With SevenNet-0 (machine-learned potential), we obtain for TiO$_2$-II (under uniaxial strain of -3% in the [010] direction, other dimensions fixed) a ΔE vs. the undeformed cell of 7.801 meV/atom and a uniaxial stress (+ tensile, − compressive) of -8.240 GPa.
Calculations on CSi$_3$O$_8$ [C2/m] with r2SCAN+D3(BJ) (remark: without LO-TO splitting) yield an ω$_{max}$(Γ) of 1005 cm⁻¹.